Computed values

| crystal | system | method | remark | surface excess energy per unit area relative to the parent crystal, averaged over both sides [J/m2] | ΔE_tot w.r.t. the bulk P21/c phase [meV per cation] |
|---|---|---|---|---|---|
| Pca2_1 ZrO2 (011) slab in vacuum (5 cation layers) | polar axis c, bare | PBEsol on r²SCAN+rVV10 geometries | not checked against measurements; includes the effect of the field from its faces' net charge; it may have no barrier to the lower form; only metastable | 1.602 | 809.0 |